Simulation summary

| crystal | space group | system | method | d_NN(Ta), bulk, q = +1 [Å] | Löwdin charge of Ta in the bulk, charge state +1 [e] |
|---|---|---|---|---|---|
| SiC | F-43m | Ta on Si's site at the C core of the 90° Shockley partial, Burgers vector 1/6⟨112⟩, line along ⟨110⟩, glide plane (111), core structure: glide set, with the double-period reconstruction, one defect per 12.3 Å of line | r²SCAN | 2.02 | 1.25 |